First-principles data

a two-atom system of uncharged Se and Sn in free space (CM-frame energies, classical scattering off the repulsive wall of the lowest electronic state found) was studied in scalar-relativistic Hartree-Fock (remark: not checked against measurements), where its momentum-transfer cross section (at 100 eV) equals 4.84 Å², its momentum-transfer cross section (at 300 eV) equals 3.07 Å², its momentum-transfer cross section (at 1000 eV) equals 1.72 Å² and its momentum-transfer cross section (at 3000 eV) equals 0.895 Å². a two-atom system of uncharged Ca and Fe in free space (CM-frame energies, classical scattering off the repulsive wall of the lowest electronic state found) was studied in scalar-relativistic LDA (remark: not checked against measurements), where its momentum-transfer cross section (at 100 eV) equals 2.88 Å², its momentum-transfer cross section (at 300 eV) equals 1.78 Å², its momentum-transfer cross section (at 1000 eV) equals 0.973 Å² and its momentum-transfer cross section (at 3000 eV) equals 0.472 Å².